| crystal | space group | method | formation energy [eV/atom] |
|---|---|---|---|
| YSc3InN5 | Imm2 | MACE-MPA-0 (machine-learned potential) | -1.4 |